DFT results

We ran r²SCAN on C1 Fe1 V1 (#156) (+1.6% strain along the [0001] axis, no transverse cell relaxation) and found that its magnetic moment is 0.6 Bohr magnetons per atom.